Calculated properties

Formula	Case	Functional	Remark	Result
free-standing (110) slab of tetragonal (P42/nmc) ZrO2 with 6 cation layers	indices for (a, b, c) = (3.6, 3.6, 5.2) Å, 1 H2O(ads) per 26 Å² on each side	r²SCAN+rVV10	not checked against measurements; it may have no barrier to the lower form; sensitive to the arrangement of H; only metastable	d_1,2 (cation layers numbered from the higher-E_vac surface) 2.571 Å; d_2,3 (cation layers numbered from the higher-E_vac surface) 2.546 Å; d_3,4 (cation layers numbered from the higher-E_vac surface) 2.544 Å; d_4,5 (cation layers numbered from the higher-E_vac surface) 2.563 Å; d_5,6 (cation layers numbered from the higher-E_vac surface) 2.531 Å
substitutional nitrogen impurity (N_O) in amorphous In-Ga-Zn-O of composition In:Ga:Zn = 2:2:1	-	HISS	a learned potential made the glass; not checked against measurements, and a related check on crystals missed; a single hole may be bound too weakly	standard deviation of the (+1/0) charge transition level over sites 0.45 eV; standard deviation of the (0/-1) charge transition level over sites 0.37 eV; std. dev. among sites of the +1/0 transition energy level w.r.t. the VBM 0.43 eV; std. dev. among sites of the 0/-1 transition energy level w.r.t. the VBM 0.41 eV
P–Ni pair (neutral atoms, isolated)	lowest electronic state found, relative to the separated-atom limit	scalar-relativistic LDA	not checked against measurements	pair potential V(r) at r = 0.2 Å 7994.2 eV; pair potential V(r) at r = 0.25 Å 5032.6 eV; pair potential V(r) at r = 0.3 Å 3284.2 eV; pair potential V(r) at r = 0.35 Å 2219.8 eV; pair potential V(r) at r = 0.4 Å 1539.6 eV; pair potential V(r) at r = 0.45 Å 1097.7 eV
threefold-coordinated Si with two C and one N neighbours and an unpaired dangling bond, near the nitrided SiO2/4H-SiC(11-20) interface	0.6 Å into the 4H-SiC from interface 1, total charge 0, reaction: Si• + HF → Si-F + H	r²SCAN+rVV10	one path at one site in one model; not checked against measurements	forward barrier height 0.73 eV
subsurface H_i in Pd(111)	energetically most favourable site up to 2.15 Å into the slab, at 1.7 H atoms per square nanometre	rev-vdW-DF2	this method missed its lab check on pure metals	ΔE_abs for ½ H2(g) → H(abs) (exothermic negative) -0.17 eV; energy with respect to surface-adsorbed H 0.40 eV
a-InGaZnO4 at a low density of 5.53 g/cm³	O atom (bonded to 1 In and 3 Ga at 1.88 to 2.62 Å), quenched structure 7, no defects	r²SCAN with semicore states	such values missed their lab check; a learned potential made the glass; the sign means little, as η is near 1	C_Q(¹⁷O) -3.64 MHz
gas-phase electron-impact dissociative ionization e + CoCl2(C2H4) → CoCl2⁺ + C2H4 + 2e	-	PBE0-D3(BJ)//ωB97X-D3(BJ)	not checked against measurements	0 K thermochemical threshold energy 10.99 eV
aqueous cleavage of the Zn-O bond of Zn(OH)(H2O)2-OIn(OH)2(H2O) (a cluster model of an oxide of In, Ga, Zn or Sn, such as IGZO or ITO) by oxalic acid	3 additional explicit H₂O, etchant at 1 mol L⁻¹, path starting with binding of the new group at the metal center	ωB97M-V/SMD//B3LYP-D4	this method missed its lab check; includes the metal's uptake of water; the metal may hold too few waters; forms with a further bridge, which can be much lower, were left out	electronic energy of the pre-reaction complex with respect to the separated reactants -144.2 kJ mol⁻¹; E_el(TS1, Zn-O formation) − E_el(separated reactants) -130.0 kJ mol⁻¹; electronic energy of the 1st intermediate (target bond intact, non-water ligand added to the metal) minus the sum of the electronic energies of the isolated reactants -158.1 kJ mol⁻¹; ΔE_el of INT2 vs. separated reactants (scissile bond intact, new non-aqua ligand on the metal) -184.5 kJ mol⁻¹; relative electronic energy of the product complex (separated reactants set to zero) -148.2 kJ mol⁻¹
the reaction CH4* → CH3* + H* on Mo(321)	-	harmonic transition-state theory on RPBE//rev-vdW-DF2	the reactant is unbound in this method, so this means little	base-10 logarithm of the forward reaction rate constant in s⁻¹ at 200 °C 5.9; base-10 logarithm of the forward reaction rate constant in s⁻¹ at 300 °C 6.9; base-10 logarithm of the forward reaction rate constant in s⁻¹ at 400 °C 7.6
the reaction cyclo[CCCH(O)CHCH]* → CCHCHCH(C)O* on Ir(211)	-	RPBE//rev-vdW-DF2	not checked against measurements	ΔE of reaction with adsorbates at infinite separation -0.58 eV
rutile tin dioxide	O vacancy, defects of charge +2 at 1×10²⁰ cm⁻³, 300 K, single-mode relaxation time approximation, no scattering by free electrons or holes	PBEsol (partly with r²SCAN force constants) + T-matrix and Boltzmann transport	the same calculation in r2SCAN missed its lab check on dopants that give free carriers; the defect's scattering is probably a little low; a lower structure may have been missed; this charge state may not be the stable one	frequency at which the cumulative κ_L reaches 50% of its total 2.6 THz; phonon mean free path at 50% cumulative thermal conductivity 52 nm
Si0.5Ge0.5(100) with coadsorbed OH (on every dimer Si) and H (on every dimer Ge) in an alternating-side pattern along the row	etch step (*Ge)(*GeH)(*Si)Si(OH) + HCl(g) → (*Ge)(*GeH)(*Si)SiCl + H2O(g) (HCl replacing OH), initial coordination shell of Si: O at 1.66 Å, Si at 2.36 Å, two Ge at 2.40 and 2.47 Å, rupture of the 1.66 Å bond, supercell area 1.22 nm²	HSE06-D3(BJ)//r²SCAN+rVV10	not checked against measurements; one random arrangement of the alloy	pre-reaction adsorption energy (negative = favorable) -0.48 eV; overall reaction energy (isolated reactants to isolated products) -0.32 eV; E(adsorbed products) − E(separated reactants) -0.70 eV; desorption energy of the gas-phase product 0.38 eV